monoclinic Ba3S4I2 [C2/c], O_I defect by r2SCAN+rVV10 with HSE06 band edges (remark: further charges may be stable) => acceptor level (0/1−) above Ev 0.83 eV, acceptor level (0/1−) below Ec 2.42 eV
ScVO2(SeO3)2 [P21/c], interstitial H by r2SCAN with HSE06 band edges => donor level (1+/0) above Ev 2.04 eV, donor level (1+/0) below Ec 1.92 eV